First-principles data

Formula; Space group; System; Theory; Lowest static frequency in the superlattice at 300 K by SCPH in a learned potential [cm⁻¹]; Static frequency of the softest mode that doubles the cell at 300 K by SCPH in a learned potential [cm⁻¹]; Anharmonicity σ, with zero-point motion, at 300 K by SCPH in a learned potential; Temperature from which it is stable by SCPH in a learned potential [K]; Anharmonicity σ, without zero-point motion, at 300 K by SCPH in a learned potential
YB₃O₆; P1̄, No. 2; temperature: 300; PET-MAD, anharmonic (SCPH), on a structure that the potential relaxed and DFT didn't; -21; -21; 0.23; 490; 0.19